Calculated properties

the reaction Rh(acac)(cod)* → Rh(cyclo[CCH2CH2CHCHCH2CH2CH])(acac)* + H* on Rh(211), acac: acetylacetonate, cod: 1,5-cyclooctadiene | harmonic transition-state theory on r2SCAN+rVV10//rev-vdW-DF2 (remark: the same calculation in rev-vdW-DF2 missed its lab check on barriers; the slab's lower magnetic state isn't used) | 200 °C forward rate constant, log10(k/s⁻¹): 11.1 | 300 °C forward rate constant, log10(k/s⁻¹): 11.5 | 400 °C forward rate constant, log10(k/s⁻¹): 11.8
reaction Ir(C2H4)2(acac)* → Ir(CH3C(O)CC(CH3)O)(C2H4)2* + H* on Ir(111) precovered with 5.6 CO per nm², 1.61 nm² cell, acac: acetylacetonate | harmonic transition-state theory on rev-vdW-DF2 (remark: this method missed its lab check on clean surfaces' barriers; the barrier may be too high, as the path starts above the reactants' lowest state; may be too fast, as any rise to the separated fragments isn't counted) | 200 °C forward rate constant, log10(k/s⁻¹): 4.6 | 300 °C forward rate constant, log10(k/s⁻¹): 6.0 | 400 °C forward rate constant, log10(k/s⁻¹): 6.9 | decadic logarithm of the reactive sticking coefficient at 300 °C in the absence of blocking by the layer: -0.6